{"compound": "(310)-oriented ordered Ag2Te0.5Se2.5 surface", "space_group": "I4/m", "method": "r2SCAN+rVV10", "surface energy [J/m2]": 0.5}
{"compound": "CaYZn10", "space_group": "Pmmm", "system": "(010) surface", "method": "r²SCAN", "surface energy [J/m2]": 1.2}
{"compound": "scandium aluminate (ScAlO3)", "space_group": "R3c", "system": "(11-20) facet", "method": "r²SCAN", "surface energy [J/m2]": 1.7}
{"compound": "LaCu2Sb2", "space_group": "P4/nmm", "system": "(111) surface", "method": "r2SCAN+rVV10", "surface energy [J/m2]": 0.8}
{"compound": "(01-15)-oriented Al2Ti5N3 surface", "space_group": "R-3m", "method": "r²SCAN", "surface energy [J/m2]": 2.0}
{"compound": "(110)-oriented Pd4Cu3Al2 surface", "space_group": "I4/mmm", "method": "r²SCAN", "surface energy [J/m2]": 1.5}
{"compound": "(100)-oriented YFe5B2 surface", "space_group": "Immm", "method": "r²SCAN", "surface energy [J/m2]": 2.3}
{"compound": "(314)-oriented Ca4Hg3Bi surface", "space_group": "I4/mmm", "method": "r²SCAN", "surface energy [J/m2]": 0.7}